Computed values

Pb substituting for Ag in Ba2AgO3 (Immm) (20% Pb) was studied in r2SCAN+rVV10, where its electronic density of states near the Fermi level (within about 0.4 eV) equals 0.122 states/eV per atom.
Substitutional Rh on the Fe site (RhFe) in full-Heusler Co2FeSi (1 in 8) was studied in PBEsol (remark: doubtful), where its net magnetic moment of the simulation cell (spin only) equals 37.96 Bohr magnetons.
Within TASK, a (110) film of KNa2P (about 8 Å thick (on the ordered crystal's own axes), with Ag for the outermost Na) is found to have a work function Φ of 2.66 eV.
Within PBEsol, MnNi14V (P4/mmm, No. 123) is found to have a lattice parameter a of 4.924 Å and a lattice parameter c of 6.953 Å.
Within rev-vdW-DF2, substitutional Se on the S site (SeS) (site 1 of 4) in Cu3S8Ta2Tl3 (P1, No. 1) (1 in 16) (remark: doubtful: it includes the strain energy of another functional's geometry) is found to have a substitution energy of 0.43 eV.
Sb substituting for Ge in InGeO3 (P-31m) (1 in 6) was studied in r2SCAN, where its calculated widest DOS gap near the Fermi level EF equals 1.261 eV and its calculated E_LUMO − E_HOMO equals 0.000 eV.
Within HSE06, the (110) face of AuMgPtSc (F-43m, No. 216) (11.5 Å film) (remark: doubtful: it includes the strain energy of another functional's geometry) is found to have a surface formation energy of 1.17 J/m^2.
Within BLYP, Ba6Ni5O15 (R32, No. 155) (remark: doubtful) is found to have a calculated widest DOS gap near the Fermi level EF of 0.389 eV.
Within PET-OMat-S (machine-learned potential), Ag4Au (I4/mmm, No. 139) is found to have a lowest Γ-point phonon frequency excluding acoustic modes (imaginary reported as negative) of 50.72 cm-1.
Within HSE06, Cs5F4H (I4/m, No. 87) is found to have a formation energy per atom of -2.20 eV per atom.
Within HSE06, substitutional Rh on the Cu site (RhCu) in Al3Cu2 (P-3m1, No. 164) (1 in 18) is found to have a substitution energy of -3.30 eV.
Within r2SCAN, InNTi2 (R-3m, No. 166) is found to have a volume per atom of 14.3 Å^3/atom.
A neutral Pt-site vacancy (VPt) (site 1 of 5) in PdPt14W (P4/mmm, No. 123) (32-atom cell) was studied in HSEsol, where its electronic density of states near the Fermi level (within about 0.4 eV) equals 0.896 states/eV per atom.
A neutral Si-on-Ge antisite (SiGe) (site 1 of 2) in C3GeSi3Sn (P3m1, No. 156) (48-atom cell) was studied in BEEF-vdW, where its electronic density of states near the Fermi level (within about 0.4 eV) equals 0.125 states/eV per atom.
Within r2SCAN, the (001) face of Nb2Ta9 (C2/m, No. 12) (10.9 Å film) is found to have a mean nearest-neighbour distance of 2.713 Å, a z_max − z_min of the slab's atomic positions of 9.839 Å and a shortest interatomic distance of 2.566 Å.
Within PBEsol, BaLa5Sb6 (C2/m) is found to have a formation energy per atom of -1.16 eV per atom.
The (001) face of Cs2F4V (I4/mmm, No. 139) (21.9 Å film) was studied in PBEsol+DMFT (remark: not the ground state), where its maximum PM-phase persistent d-shell moment equals 2.967 Bohr magnetons and its maximum instantaneous local moment of a d shell equals 3.002 Bohr magnetons.
ordered Sr0.5Ca0.5SiN (P2_1/m, No. 11) was studied in r2SCAN, where its volume per atom equals 16.8 Å^3/atom.
Within PBEsol+U, In substituting for Co in Ba2UCoO6 (Fm-3m) (1 in 4) is found to have a net magnetic moment of the simulation cell (spin only) of 10 Bohr magnetons and a maximum atom-resolved spin moment of 2.562 Bohr magnetons.
A neutral Ir-site vacancy (VIr) in Ga4IrZn (I4/mcm, No. 140) (24-atom cell, from the pure elements) was studied in LDA (remark: doubtful: it includes the strain energy of another functional's geometry), where its E_form equals 2.17 eV.
AuBr2I3K2 (P-1, No. 2) was studied in mBEEF (remark: doubtful), where its me* equals 0.13 m0.
The (110) face of BaCuGa2Pd (P4/nmm, No. 129) (8.7 Å film) was studied in r2SCAN, where its work function Φ equals 3.13 eV.
Within vdW-DF2, the (10-10) surface of Sr2Mg6Sn3 (P-62m) (22.4 Å film) is found to have a calculated energy band gap of 0.00 eV.
Substitutional Ti on the Sc site (TiSc) (site 3 of 3) in ordered Sc0.5In0.5N (P1, No. 1) (1 in 6) was studied in PBEsol, where its substitution energy equals 0.90 eV.